DFT results

* lanthanum and vanadium co-doped tetragonal-phase Hf0.5Zr0.5O2 (P42/nmc), at 9.38% and 9.38% of cation sites, respectively, zero pressure, one Hf13Zr13La3V3O64 SQS: r2SCAN+rVV10 (remark: the tetragonal cell is distorted, and is tetragonal only on average) V/N_cation 34.38 Å³